DFT results

1. monoclinic ordered CuTe$_{0.5}$Se$_{1.5}$(010) slab (space group Cc, monoclinic), t$_{film}$ = 5.7 Å: TM electron affinity 4.66 eV
2. orthorhombic Mo-Co-Rh compound Mo$_2$CoRh$_5$ (space group Amm2, orthorhombic): DFT-PBEsol net magnetic moment 0.07 μB per atom
3. orthorhombic Ca-Pd-Zn compound Ca$_2$PdZn$_7$ (space group C222, orthorhombic), Y$_{Ca}$ center, on 1 of 6 sublattice sites: DFT-PBEsol (remark: doubtful) density of states within about 0.4 eV of the Fermi level 0.420 states/eV per atom
4. monoclinic ordered In$_{0.25}$Ga$_{0.75}$As (space group Pm, monoclinic), V$_{As}$[0] center (site 3 of 4), 32-atom simulation cell, with respect to the elemental phases: r²SCAN+rVV10 formation energy 2.92 eV
5. hexagonal barium zirconium ruthenium oxide (Ba$_3$ZrRu$_2$O$_9$) (space group P6$_3$/mmc, hexagonal), Ag$_{Ru}$ center, on 1 of 4 sublattice sites: DFT (LDA) density of states within about 0.4 eV of the Fermi level 0.500 states/eV per atom
6. monoclinic barium copper silicide (Ba$_3$Cu$_2$Si$_4$) (space group C2/m, monoclinic), (001) surface, t$_{film}$ = 8.7 Å: r²SCAN+SOC surface energy 0.89 J/m²
7. hexagonal perovskite Ba$_5$Nb$_4$O$_{15}$, Sn$_{Nb}$ center (6-fold site), on 1 of 4 sublattice sites: N12 substitution energy 5.82 eV
8. trigonal TiSi$_2$NbC$_4$ (space group P3m1, trigonal), V$_{Nb}$[0] center, 32-atom simulation cell, with respect to the elemental phases: DFT-r2SCAN formation energy 3.91 eV
9. beta-NiMn: PBEsol+DMFT largest lasting moment of a d shell in the paramagnet 3.638 μB, largest instantaneous moment of a d shell 3.770 μB
10. tetragonal Be-Mo compound Be$_{12}$Mo (space group I4/mmm, tetragonal), V$_{Be}$[0] center (14-fold site), Mo-rich limit, 52-atom supercell: r²SCAN+SOC (remark: doubtful: it includes the strain energy of another functional's geometry) formation energy 1.36 eV
11. RbKAg2Te2 (space group P-3m1), Co substituting for Ag, 1 in 8: revPBE0 theoretical widest gap near the Fermi level 1.903 eV, theoretical gap between filled and empty levels 1.903 eV, net spin moment of the cell 2 μB, largest spin moment on one atom 1.942 μB
12. orthorhombic Ti-Ir-Zn compound Ti$_5$Ir$_6$Zn(001) slab (space group Immm, orthorhombic), t$_{film}$ = 6.2 Å: r²SCAN+D3(BJ)-ATM surface energy 2.83 J/m²